First-principles data

two-component LDA, unrelaxed gives Na2BeGeO4 [I-4, #82] (vacancy: Na1) a positron lifetime with Na1 missing of 229 ps.